First-principles data

According to PBEsol on HSE06 geometries, $\mathrm{Vac_{In}}$-$\mathrm{Hf_{In}}$ in IGZO (InGaZnO$_{4}$) (P2/m, no. 10) (Ga and Zn ordered in rows, charge -1, spin 1/2, on the In site with 6 O at a mean 2.19 Å and the In site with 6 O at a mean 2.19 Å, about C1 symmetry, nucleus: In with 6 O at 2.09 to 2.27 Å, 2.23 Å from the atom with the most spin) (remark: the isotropic part lacks core polarization) has an isotropic ¹¹⁵In hyperfine coupling a of -83.9 MHz and an axial ¹¹⁵In hyperfine coupling b (A∥ = a + 2b) of -1.69 MHz.

According to r2SCAN+rVV10, a Si atom (in C4H11NSi; bonded to N and 2 C, and to O of the surface) of the adsorbed product of the step O-SiMe2(NMe2)* + H → O-SiMe2(NMeCH2)* + H2 (earlier: SiMe2(NMe2)2 binds at O-H and loses NMe2 as HNMe2) on α-cristobalite SiO2(101) with 4.9 single silanols per nm² (coverage 0.61 per nm²) (remark: the product may have lower forms) has a bond length Si-N of 1.77 Å, a bond length Si-C of 1.85 Å, a bond length Si-O (to the surface) of 1.64 Å and a height above the adsorbate-free surface's top heavy atom of 1.6 Å.

According to r2SCAN+rVV10//rev-vdW-DF2, the CH$_{3}$C(C)CH$_{3}$* + O* → CH$_{3}$C(C)CH$_{2}$* + OH* step on the (110) surface of W (remark: the same calculation in rev-vdW-DF2 missed its lab check) has an activation barrier from the separately adsorbed reactants of 1.31 eV.

According to G₀W₀@r2SCAN + r2SCAN relaxation energies, the point defect $\mathrm{Na_{Zr}}$ in zirconia (ZrO$_{2}$) (Pca2$_{1}$, no. 29) (remark: the host's gap may be too narrow; the carriers probably lie mostly on the host's atoms; a doubtful quasiparticle; not converged with the cell's size; not checked against measurements) has a transition level above valence band (0/-1) of 0.60 eV.

At the r2SCAN-D4//ωB97X-D3(BJ) level, gaseous ReO2(NH2) (name: amidodioxorhenium) (remark: not checked against measurements) shows a vertical ionization energy of 8.84 eV, an adiabatic ionization energy of 8.74 eV, a vertical electron affinity of 0.70 eV, an adiabatic electron affinity of 1.45 eV and an anion vertical detachment energy of 2.09 eV.

At the r2SCAN+rVV10 level, an unsupported 8-cation-layer HfO$_{2}$ (110) slab cleaved from the monoclinic P21/c phase (in-plane lattice relaxed, with areas as cut, bare) (remark: not checked against measurements) shows a mean bond length in cation layer 1 (counted from the surface, mean of both faces) of 2.066 Å, a mean bond length in cation layer 2 (counted from the surface, mean of both faces) of 2.122 Å, a mean bond length in cation layer 3 (counted from the surface, mean of both faces) of 2.114 Å and a mean bond length in cation layer 4 (counted from the surface, mean of both faces) of 2.120 Å.

At the TASK level, substitutional P at a Si dangling-bond site back-bonded to three N atoms near the SiO$_{2}$/Si$_{3}$N$_{4}$ interface (6.8 Å into the amorphous Si3N4 from interface 1) (remark: one site in one model; a metastable level in HSE06; the same calculation in HSE06 missed its lab check) shows a transition level above valence band of amorphous Si3N4 (+2/+1) of 1.56 eV, a transition level above valence band of amorphous Si3N4 (0/-1) of 3.06 eV and a transition level above valence band of amorphous Si3N4 (-1/-2) of 2.50 eV.

At the harmonic transition-state theory on rev-vdW-DF2 level, the Ti(CH$_{3}$)Cl$_{3}$* + AlH$_{2}$* ⟶ Ti(CH$_{3}$)Cl$_{2}$* + AlH$_{2}$Cl* step at the Al-terminated γ-TiAl (110) slab (remark: this method missed its lab check on barriers; a bond is so stretched that an adsorbate may be little more than its pieces) shows a log10 of the backward rate constant in s⁻¹ (300 °C, per site at unit coverages) of 9.1.

According to ωB97M-V//PBE0-D3(BJ), the gas-phase reaction Rh(thd)(cod) → Rh(thd) + cod (cod: 1,5-cyclooctadiene, thd: 2,2,6,6-tetramethyl-3,5-heptanedionato) (remark: not checked against measurements; the functionals disagree widely; spin-contaminated; a ground state's spin is unsure) has a bond dissociation enthalpy at 298 K of 353.2 kJ/mol, a Gibbs energy of reaction at 298 K and 1 bar of 289 kJ/mol, a Gibbs energy of reaction at 500 K and 1 bar of 243 kJ/mol and a Gibbs energy of reaction at 700 K and 1 bar of 199 kJ/mol.

According to B2GP-PLYP-D3(BJ)//ωB97X-D3(BJ), dissociative electron attachment to gas-phase CrO$_{2}$F yielding CrO$_{2}$⁻ + F (remark: not checked against measurements; the double hybrid and the other functionals disagree; spin-contaminated) has a thermochemical threshold energy at 0 K of 1.15 eV.

At the rev-vdW-DF2 level, an ordered monolayer of the carboxylic acid C13H23F3O2 (R-COOH → RCOO* + ½ H2, R = 12,12,12-trifluorododecyl) on adsorbate-free Ru(0001) surface (remark: not checked against measurements; a small difference, which magnifies errors) shows a reaction energy per added molecule (on going from 3.17 to 3.97 per nm², negative if favourable) of -2.5 eV and a reaction energy per added molecule (on going from 3.97 to 4.54 per nm², negative if favourable) of -2.7 eV.

According to PBE0-D3(BJ)//ωB97X-D3(BJ), the gas-phase dissociative ionization e⁻ + AlH2Cl → AlH2 + Cl⁺ + 2 e⁻ (remark: not checked against measurements) has a thermochemical threshold energy at 0 K of 17.98 eV.